Calculations on Ta₈Zn (I4/mmm, tetragonal) with PET-OMat-S (machine-learned potential) yield an isotropic shear modulus μ (Hill approximation) of 47.53 GPa, an aggregate Young's modulus Y (VRH) of 130.8 GPa, a C11 of 216.5 GPa, a C12 of 163.1 GPa, a C13 of 148.4 GPa and a C33 of 224.6 GPa. Calculations on SrB₂C₂ (I4/mcm, tetragonal) with PET-OMAD-S (machine-learned potential) yield an isotropic shear modulus μ (Hill approximation) of 94.00 GPa, an aggregate Young's modulus Y (VRH) of 228.3 GPa, a C11 of 384.9 GPa, a C12 of 178.8 GPa, a C13 of 29.02 GPa and a C33 of 151.8 GPa. With PET-OMat-S (machine-learned potential), we obtain for Mn₂FePtNi₂ (P4mm, tetragonal) an isotropic shear modulus μ (Hill approximation) of 64.44 GPa, an aggregate Young's modulus Y (VRH) of 172.2 GPa, a C11 of 255.1 GPa, a C12 of 102.6 GPa, a C13 of 161.2 GPa and a C33 of 218.1 GPa. Calculations on Ag₂Si₄Bi₅As (P1, triclinic) with PET-OMAD-S (machine-learned potential) yield an isotropic shear modulus μ (Hill approximation) of 8.23 GPa, an aggregate Young's modulus Y (VRH) of 22.10 GPa, a maximum phonon frequency at Γ (simulation cell) of 324.8 1/cm, a mixing enthalpy with respect to Cc AgSi₂As₃ and Cc AgSi₂Bi₃ of 2.504 meV per atom, a VRH Poisson's ratio of 0.343 and a longitudinal sound speed in the polycrystalline material of 2.203 km s⁻¹. With SevenNet-0+D3(BJ) (machine-learned potential), we obtain for ordered YSe₀.₂₅S₁.₇₅ (P1, triclinic) an isotropic shear modulus μ (Hill approximation) of 19.15 GPa, an aggregate Young's modulus Y (VRH) of 52.59 GPa, a maximum phonon frequency at Γ (simulation cell) of 459.2 1/cm, a mixing enthalpy with respect to C2/m YS₂ and C2/m YSe₂ of 9.362 meV per atom, a VRH Poisson's ratio of 0.373 and a longitudinal sound speed in the polycrystalline material of 4.884 km s⁻¹. Calculations on In4NP2As (Cm) with PET-MAD-S 1.6 (machine-learned potential) yield an isotropic shear modulus μ (Hill approximation) of 32.81 GPa, an aggregate Young's modulus Y (VRH) of 85.58 GPa, a VRH Poisson's ratio of 0.304, a Vickers hardness HV from an empirical formula of 4.954 GPa, a longitudinal sound speed in the polycrystalline material of 4.641 km s⁻¹ and a transverse sound velocity vt of the polycrystalline aggregate of 2.462 km s⁻¹. With SevenNet-0 (machine-learned potential), we obtain for CaZnCl₄ (I4₁/a, tetragonal) an isotropic shear modulus μ (Hill approximation) of 11.91 GPa, an aggregate Young's modulus Y (VRH) of 32.00 GPa, a C11 of 63.79 GPa, a C12 of 27.68 GPa, a C13 of 23.20 GPa and a C33 of 40.32 GPa. With PBEsol, we obtain for Sr₃SiCl₂ (Immm, orthorhombic) an isotropic shear modulus μ (Hill approximation) of 16.63 GPa, an aggregate Young's modulus Y (VRH) of 40.92 GPa, a VRH Poisson's ratio of 0.231, a longitudinal sound speed in the polycrystalline material of 3.762 km s⁻¹, a transverse sound velocity vt of the polycrystalline aggregate of 2.226 km s⁻¹ and a Debye temperature from elastic wave velocities of 236.7 K. With PET-OMAD-S (machine-learned potential), we obtain for In₂Al₃GaP₆ (Cm, monoclinic) an isotropic shear modulus μ (Hill approximation) of 34.25 GPa, an aggregate Young's modulus Y (VRH) of 87.96 GPa, a maximum phonon frequency at Γ (simulation cell) of 452.9 1/cm, a mixing enthalpy with respect to C2/m InGa₂P₃ and C2/m InAl₂P₃ of -3.594 meV per atom, a VRH Poisson's ratio of 0.284 and a Vickers hardness HV from an empirical formula of 5.172 GPa. Calculations on CrPd₂Au (P4/mmm, tetragonal) with PET-OMat-S (machine-learned potential) yield an isotropic shear modulus μ (Hill approximation) of 65.06 GPa, an aggregate Young's modulus Y (VRH) of 165.6 GPa, a C11 of 180.4 GPa, a C12 of 79.76 GPa, a C13 of 97.89 GPa and a C33 of 179.6 GPa. Calculations on InGaAsP (P1, triclinic) with PBEsol yield an isotropic shear modulus μ (Hill approximation) of 26.11 GPa, an aggregate Young's modulus Y (VRH) of 68.71 GPa, a mixing enthalpy with respect to Cmmm InGaP₂ and Cmmm InGaAs₂ of 3.577 meV per atom, a VRH Poisson's ratio of 0.316, a Vickers hardness HV from an empirical formula of 3.942 GPa and a longitudinal sound speed in the polycrystalline material of 4.500 km s⁻¹. Calculations on Pt₂PdNi₄ (R3m, rhombohedral) with EAM (force field) yield an isotropic shear modulus μ (Hill approximation) of 56.51 GPa, an aggregate Young's modulus Y (VRH) of 152.7 GPa, a C11 of 255.7 GPa, a C12 of 134.0 GPa, a C13 of 119.1 GPa and a C33 of 281.0 GPa.